Calculated properties

Q: What does RPBE give for O₂Ti (Fd3̄m, cubic) (-2.25% (110) biaxial strain)?
A: The strain energy per atom is 7.062 meV/atom and the mean in-plane stress σ∥ (positive = tensile) is -1.925 GPa.

Task: estimate the PET-OMat-S (machine-learned potential) result for CuPt-ordered In₀.₅Ga₀.₅Sb (+1.5% (0001) biaxial strain, out-of-plane dimension fixed).
Answer: strain energy per atom 4.301 meV/atom and mean in-plane stress σ∥ (positive = tensile) 1.310 GPa

Q: What does EAM (force field) give for Fe5Co2 (Fmmm) (+2.4% biaxial strain in the (001) plane)?
A: The strain energy per atom is 13.13 meV/atom and the mean in-plane stress σ∥ (positive = tensile) is 7.201 GPa.

Task: estimate the PET-MAD-S 1.6 (machine-learned potential) result for Mo₂N₄WZr (P2/m, monoclinic) (+3% strain along [010], no Poisson relaxation).
Answer: strain energy per atom 12.32 meV/atom and uniaxial stress σ (positive in tension) 12.38 GPa

Q: What does PET-MAD-S 1.6+D3(BJ) (machine-learned potential) give for BaCCd₂Se (P3m1, trigonal) (+2% (0001) biaxial strain)?
A: The strain energy per atom is 5.530 meV/atom and the mean in-plane stress σ∥ (positive = tensile) is 1.864 GPa.

Q: What does PET-OMat-S (machine-learned potential) give for ZB InP (-1% (001) biaxial strain)?
A: The strain energy per atom is 1.409 meV/atom and the mean in-plane stress σ∥ (positive = tensile) is -0.847 GPa.

Q: What does SevenNet-l3i5+D3(BJ) (machine-learned potential) give for ordered MgS₀.₅Se₀.₅ (P3m1, trigonal) (-1% [0001] uniaxial strain)?
A: The strain energy per atom is 0.398 meV/atom and the uniaxial stress σ (positive in tension) is -0.522 GPa.

Task: estimate the GGA-PBEsol result for Ge₂Si (P3m1, trigonal) (+2% [112̄0] uniaxial strain).
Answer: strain energy per atom 3.550 meV/atom and uniaxial stress σ (positive in tension) 2.608 GPa

Task: estimate the DFT-LDA result for HfO₂ (Pca2₁, orthorhombic) (+0.75% (001) biaxial strain).
Answer: strain energy per atom 1.902 meV/atom and mean in-plane stress σ∥ (positive = tensile) 3.757 GPa

Task: estimate the MACE-MPA-0 (machine-learned potential) result for Co₄Fe₃Pt (Cmmm, orthorhombic) (-1.2% [001] uniaxial strain).
Answer: strain energy per atom 0.554 meV/atom and uniaxial stress σ (positive in tension) -1.154 GPa

Q: What does PET-OMAD-S (machine-learned potential) give for LaY (P6̄m2, hexagonal) (+1.2% (0001) biaxial strain)?
A: The strain energy per atom is 1.371 meV/atom and the mean in-plane stress σ∥ (positive = tensile) is 0.563 GPa.

Q: What does PET-OMat-S (machine-learned potential) give for W (Im-3m) (-1% biaxial strain in the (001) plane)?
A: The strain energy per atom is 5.498 meV/atom and the mean in-plane stress σ∥ (positive = tensile) is -5.496 GPa.

Task: estimate the PET-OMat-S (machine-learned potential) result for AgCuS₂ (P2₁/c, monoclinic) (-0.75% (001) biaxial strain) (remark: doubtful: it relaxed to a cell whose proportions differ from the given one's by over 8%).
Answer: strain energy per atom 0.505 meV/atom and mean in-plane stress σ∥ (positive = tensile) -0.578 GPa

Q: What does SevenNet-0 (machine-learned potential) give for GeO₈Si₂Zr (C2, monoclinic) (-4.5% (100) biaxial strain, out-of-plane dimension fixed)?
A: The strain energy per atom is 6.148 meV/atom and the mean in-plane stress σ∥ (positive = tensile) is -1.287 GPa.

Task: estimate the DFT-LDA result for InN₈Sc₅Y₂ (Cmmm, orthorhombic) ([010], [001] shear strain component = +2.25%).
Answer: strain energy per atom 2.704 meV/atom and tangential stress 3.236 GPa

Task: estimate the GGA-PBE result for ordered PbS₀.₅Se₀.₅ (R3̄m, rhombohedral) (+3% (112̄0) biaxial strain, out-of-plane dimension fixed).
Answer: strain energy per atom 17.04 meV/atom and mean in-plane stress σ∥ (positive = tensile) 3.017 GPa

Task: estimate the MACE-MPA-0 (machine-learned potential) result for Co₃Ge₂RuSi₂ (Cm, monoclinic) (-3% (001) biaxial strain).
Answer: strain energy per atom 15.70 meV/atom and mean in-plane stress σ∥ (positive = tensile) -5.367 GPa

Task: estimate the GGA-PBEsol result for CuLi₂NaO₂ (I4mm, tetragonal) (-3% (001) biaxial strain).
Answer: strain energy per atom 6.682 meV/atom and mean in-plane stress σ∥ (positive = tensile) -2.923 GPa

Task: estimate the GGA-PBE result for HfO₉Pb₃Ti₂ (P3̄m1, trigonal) (-3% (101̄0) biaxial strain).
Answer: strain energy per atom 19.40 meV/atom and mean in-plane stress σ∥ (positive = tensile) -7.955 GPa

Task: estimate the rev-vdW-DF2 result for MoO₃-II (-0.5% [010] uniaxial strain).
Answer: strain energy per atom 0.232 meV/atom and uniaxial stress σ (positive in tension) -1.116 GPa

Task: estimate the PET-MAD-S 1.6 (machine-learned potential) result for AsBInSb (Pmm2, orthorhombic) (+1% (001) biaxial strain, out-of-plane dimension fixed) (remark: doubtful: it relaxed to a cell whose proportions differ from the given one's by over 8%).
Answer: strain energy per atom 1.935 meV/atom and mean in-plane stress σ∥ (positive = tensile) 1.346 GPa

Task: estimate the r2SCAN meta-GGA result for rock-salt NaF (Fm-3m) (+2% biaxial strain in the (001) plane) (remark: doubtful).
Answer: strain energy per atom 2.846 meV/atom

Q: What does SevenNet-0 (machine-learned potential) give for GaAl5P6 (Cm) (-2.4% uniaxial strain along [010], other dimensions held)?
A: The strain energy per atom is 4.901 meV/atom and the uniaxial stress σ (positive in tension) is -3.217 GPa.

Q: What does GGA-PBE give for Al₈Cu₃Ir (C222, orthorhombic) (+3% (010) biaxial strain) (remark: doubtful)?
A: The strain energy per atom is 15.51 meV/atom.

Task: estimate the GGA-PBE result for BiCoZr (F4̄3m, cubic) (+1.5% (110) biaxial strain).
Answer: strain energy per atom 5.653 meV/atom and mean in-plane stress σ∥ (positive = tensile) 3.025 GPa

Q: What does rigid-ion Morse (force field) give for MnZnO2 (P3m1) (+1.6% uniaxial strain along [1-100]) (remark: not the ground state)?
A: The strain energy per atom is 0.740 meV/atom and the uniaxial stress σ (positive in tension) is 1.168 GPa.

Task: estimate the bond-order (force field) result for CdTe₃Zn₂ (P3m1, trigonal) (-1% [11̄00] uniaxial strain).
Answer: strain energy per atom 0.370 meV/atom and uniaxial stress σ (positive in tension) -0.411 GPa

Q: What does GGA-PBEsol give for ordered CdS₀.₅Se₀.₅ (P4̄m2, tetragonal) (+4.5% (001) biaxial strain)?
A: The strain energy per atom is 13.35 meV/atom and the mean in-plane stress σ∥ (positive = tensile) is 1.796 GPa.

Q: What does GGA-PBE give for Al₃As₂P (P3m1, trigonal) (-2% [112̄0] uniaxial strain)?
A: The strain energy per atom is 3.270 meV/atom and the uniaxial stress σ (positive in tension) is -2.309 GPa.

Q: What does MS2 give for SnGeTi2O8 (Pmmm) (+0.8% uniaxial strain along [001]) (remark: doubtful: it includes the strain energy of another functional's geometry)?
A: The strain energy per atom is 0.504 meV/atom.

Task: estimate the rev-vdW-DF2 result for ordered W₀.₅Mo₀.₅Te₂ (P6̄m2, hexagonal) (+1.5% (0001) biaxial strain) (remark: doubtful).
Answer: strain energy per atom 5.141 meV/atom

Task: estimate the optB88-vdW result for AlSSeTl (R3m, rhombohedral) (+2.25% (0001) biaxial strain).
Answer: strain energy per atom 8.033 meV/atom and mean in-plane stress σ∥ (positive = tensile) 2.369 GPa